Calculated properties

## Ga2Na8O7 (P21/c, No. 14)
r2SCAN shifted to the HSE06 gap results
refractive index at 589 nm (at 7° from a): 1.67
refractive index at 589 nm (along b): 1.67
refractive index at 589 nm (nearly perpendicular to the ab plane): 1.68

## CdICl2 (P-1, No. 2)
r2SCAN+rVV10 results
volume: 30.9 Å³/atom

## RhZr2Ge (Pmc21, No. 26)
DFT (r2SCAN) results
volume: 18.8 Å³/atom

## Pd6Sr2As (C2/m, No. 12)
DFT (r2SCAN) results
states at the Fermi level: 0.51 per eV per atom

## IrNaF5 (C2/c, No. 15)
hybrid DFT (HSE06) results
computed least direct gap: 2.37 eV

## Ga2TlRbF8 (I-4, No. 82)
DFT (r2SCAN) results
energy above hull: 74 meV/atom
cohesive energy: 4.05 eV/atom
density: 4.62 g/cm³
formation energy with spin-orbit coupling: -2.738 eV/atom

## La8As4PS3 (R-3m)
r2SCAN+rVV10 results
reflectance (450 nm): 29 %
reflectance (550 nm): 28 %
reflectance (633 nm): 25 %
reflectance (650 nm): 24 %

## TaN (I41md)
DFT (r2SCAN) results
field gradient Vzz (Ta): -10.4 ×10²¹ V/m²
field gradient's asymmetry (Ta): 0.74
quadrupole coupling size (Ta): 797 MHz
highest NQR line (Ta): 161 MHz
field gradient Vzz (N): -1.28 ×10²¹ V/m²
field gradient's asymmetry (N): 0.81

## La2SiO4(CN2) (P-1)
r2SCAN + spin-orbit coupling results
valence spin splitting: 0.00 meV
valence spin splitting coefficient α: 0.00 eV Å
conduction spin splitting: 0.00 meV
conduction spin splitting coefficient α: 0.00 eV Å

## Ga2AuTe4 (P-42m, No. 111)
r2SCAN+rVV10 results
mean Bader basin volume (Au): 28.4 Å³
mean Bader basin volume (Ga): 17.9 Å³
mean Bader basin volume (Te): 37.0 Å³

## skutterudite Ru4EuSb12
DFT (r2SCAN) results
mean Bader basin volume (Eu): 21.4 Å³
mean Bader basin volume (Ru): 19.5 Å³
mean Bader basin volume (Sb): 25.7 Å³

## ZrCu3Se4 (Amm2, No. 38)
DFT (r2SCAN) results
mean Bader basin volume (Cu): 14.5 Å³
mean Bader basin volume (Zr): 13.7 Å³
mean Bader basin volume (Se): 27.3 Å³